Computed values

In-Ga-Zn oxide (amorphous, 1:2:1 metal atomic ratio), O atom (bonded to 2 Ga and 1 Zn; 2.96 Å from the defect) at an O vacancy (charge 0; the missing O was bonded to 1 In and 2 Zn; nearest metals Zn at 1.6 Å, In at 1.6 Å, Zn at 1.9 Å, Ga at 3.4 Å and Ga at 3.6 Å) by r2SCAN (remark: such values missed their lab check; a learned potential made the glass) => ¹⁷O C_Q 5.69 MHz, electric-field-gradient (EFG) asymmetry η 0.22
amorphous indium zinc oxide with an atomic In:Zn ratio of 1:5, O atom (bonded to 4 Zn; 2.82 Å from the defect) at an O vacancy holding two H (charge +2; as one H on metal and a hydroxyl; the missing O was bonded to 4 Zn; nearest metals Zn at 1.7 Å, Zn at 2.0 Å, Zn at 2.2 Å, Zn at 2.6 Å and In at 3.1 Å) by LAK on r2SCAN geometries (remark: such values missed their lab check; a learned potential made the glass; includes a lasting rearrangement of the glass) => ¹⁷O C_Q -2.42 MHz
In-Ga-Zn oxide (amorphous, 2:1:3 metal atomic ratio), O atom (bonded to 2 Ga and 1 Zn; to 1 In, 2 Ga and 1 Zn without the defect; 3.91 Å from the defect) at interstitial H (charge -1; as a hydroxyl; nearest metals Zn at 2.6 Å, Zn at 2.6 Å, In at 2.6 Å, In at 2.8 Å and In at 2.8 Å) by LAK on r2SCAN geometries (remark: such values missed their lab check; a learned potential made the glass; it may ionize in a larger cell; metals trap two of the electrons, and in HSE06 such forms are almost never as stable as charge +1; includes a lasting rearrangement of the glass) => ¹⁷O C_Q 3.93 MHz
amorphous gallium zinc oxide with an atomic Ga:Zn ratio of 1:5, O atom (bonded to 4 Zn; 2.63 Å from the defect) at an O vacancy holding one H (charge -1; as H on metal; the missing O was bonded to 4 Zn; nearest metals Zn at 1.6 Å, Zn at 1.8 Å, Zn at 2.1 Å, Zn at 2.3 Å and Zn at 3.1 Å) by r2SCAN (remark: such values missed their lab check; a learned potential made the glass; it may ionize in a larger cell; metals trap two of the electrons, and in HSE06 such forms are almost never as stable as charge +1) => ¹⁷O C_Q 2.50 MHz, electric-field-gradient (EFG) asymmetry η 0.25
amorphous In-Zn oxide (In:Zn = 1:3), O atom (bonded to 4 In; 3.36 Å from the defect) at interstitial H (charge -1; as H on metal; nearest metals Zn at 1.7 Å, In at 1.9 Å, Zn at 2.2 Å, In at 2.5 Å and Zn at 2.9 Å) by LAK on r2SCAN geometries (remark: such values missed their lab check; a learned potential made the glass; usually not the lowest form at this charge) => ¹⁷O C_Q 1.92 MHz
In-Ga-Zn oxide (amorphous, 2:3:1 metal atomic ratio), O atom (bonded to 1 In and 2 Ga; 3.61 Å from the defect) at interstitial H (charge -1; as a hydroxyl; nearest metals Ga at 2.4 Å, Zn at 2.6 Å, In at 2.8 Å, Ga at 3.0 Å and Ga at 3.1 Å) by LAK on r2SCAN geometries (remark: such values missed their lab check; a learned potential made the glass; metals trap two of the electrons, and in HSE06 such forms are almost never as stable as charge +1; includes a lasting rearrangement of the glass) => ¹⁷O C_Q 4.11 MHz
In-Ga-Zn oxide (amorphous, 1:1:2 metal atomic ratio), O atom (bonded to 1 In, 1 Ga and 1 Zn at 1.82 to 2.11 Å), pristine structure from quench run 7 by r2SCAN (remark: such values missed their lab check; a learned potential made the glass) => ¹⁷O C_Q 4.75 MHz, electric-field-gradient (EFG) asymmetry η 0.06
amorphous InGaZnO4 cooled from the melt at 3 K/ps, O atom (bonded to 1 In, 1 Ga and 2 Zn; 3.35 Å from the defect) at interstitial H (charge +1; as a hydroxyl; nearest metals Ga at 2.3 Å, Ga at 2.6 Å, In at 2.8 Å, Zn at 2.9 Å and In at 3.0 Å) by LAK on r2SCAN geometries (remark: such values missed their lab check; a learned potential made the glass; includes a lasting rearrangement of the glass) => ¹⁷O C_Q -2.06 MHz
amorphous indium gallium oxide with an atomic In:Ga ratio of 2:1, O atom (neighbours Ga at 1.91 Å (which has 4 O), Ga at 1.98 Å (5 O), In at 2.27 Å (6 O), In at 2.40 Å (3 O); 2.51 Å from the defect) at an O vacancy with one H 2.6 Å away (charge -1; as H on metal; the missing O was bonded to 2 In and 1 Ga; the metals nearest to the vacant site are In at 1.4 Å, In at 1.9 Å, Ga at 2.2 Å, In at 3.4 Å and In at 3.4 Å) by r2SCAN (remark: such values missed their lab check; a learned potential made the glass; metals trap two of the electrons, and in HSE06 such forms are almost never as stable as charge +1) => ¹⁷O C_Q -4.43 MHz, electric-field-gradient (EFG) asymmetry η 0.59
In-Ga-Zn oxide (amorphous, 3:2:1 metal atomic ratio), O atom (bonded to 2 In and 2 Ga; 2.54 Å from the defect) at an O vacancy (charge 0; the missing O was bonded to 2 In and 1 Ga; nearest metals In at 1.5 Å, In at 1.8 Å, Ga at 2.2 Å, In at 3.6 Å and Ga at 3.7 Å) by r2SCAN (remark: such values missed their lab check; a learned potential made the glass; the structure isn't a minimum in HSE06) => ¹⁷O C_Q 2.70 MHz, electric-field-gradient (EFG) asymmetry η 0.53
amorphous indium gallium oxide with an atomic In:Ga ratio of 1:5, O atom (bonded to 1 In and 2 Ga; 3.52 Å from the defect) at interstitial H (charge -1; as H on metal; nearest metals Ga at 1.5 Å, Ga at 2.6 Å, Ga at 2.7 Å, In at 2.8 Å and Ga at 3.1 Å) by HSE06 on r2SCAN geometries (remark: such values missed their lab check; a learned potential made the glass; usually not the lowest form at this charge; includes a lasting rearrangement of the glass) => ¹⁷O C_Q 3.84 MHz
amorphous indium gallium oxide with an atomic In:Ga ratio of 1:2, O atom (bonded to 3 Ga at 1.88 to 1.95 Å), pristine structure from quench run 3 by HSE06 on r2SCAN geometries (remark: such values missed their lab check; a learned potential made the glass) => ¹⁷O C_Q 6.43 MHz
amorphous In-Zn oxide (In:Zn = 5:1), O atom (bonded to 4 In; 3.91 Å from the defect) at interstitial H (charge -1; as a hydroxyl; nearest metals In at 2.5 Å, In at 2.5 Å, In at 2.6 Å, In at 2.9 Å and In at 2.9 Å) by HSE06 on r2SCAN geometries (remark: such values missed their lab check; a learned potential made the glass; the structure isn't a minimum in HSE06; it may ionize in a larger cell; metals trap two of the electrons, and in HSE06 such forms are almost never as stable as charge +1; includes a lasting rearrangement of the glass) => ¹⁷O C_Q 2.44 MHz
amorphous indium zinc oxide with an atomic In:Zn ratio of 2:1, O atom (bonded to 2 In and 2 Zn; 3.44 Å from the defect) at an O vacancy holding two H (charge +2; as one H on metal and a hydroxyl; the missing O was bonded to 4 In; nearest metals In at 1.9 Å, In at 2.0 Å, In at 2.4 Å, In at 2.6 Å and In at 3.3 Å) by HSE06 on r2SCAN geometries (remark: such values missed their lab check; a learned potential made the glass; includes a lasting rearrangement of the glass) => ¹⁷O C_Q 1.94 MHz
amorphous gallium zinc oxide with an atomic Ga:Zn ratio of 1:1, O atom (bonded to 2 Ga and 1 Zn; to 3 Ga without the defect; 1.63 Å from the defect) at an O vacancy (charge +2; the missing O was bonded to 2 Ga and 1 Zn; nearest metals Ga at 2.0 Å, Ga at 2.1 Å, Zn at 2.1 Å, Ga at 2.2 Å and Ga at 3.2 Å) by r2SCAN (remark: such values missed their lab check; a learned potential made the glass; includes a lasting rearrangement of the glass) => ¹⁷O C_Q -4.08 MHz, electric-field-gradient (EFG) asymmetry η 0.18
amorphous gallium zinc oxide with an atomic Ga:Zn ratio of 5:1, O atom (bonded to 2 Ga and 1 Zn; 3.53 Å from the defect) at interstitial H (charge -1; as H on metal; nearest metals Ga at 1.6 Å, Ga at 2.3 Å, Ga at 2.8 Å, Ga at 2.9 Å and Zn at 3.0 Å) by LAK on r2SCAN geometries (remark: such values missed their lab check; a learned potential made the glass; usually not the lowest form at this charge) => ¹⁷O C_Q 5.23 MHz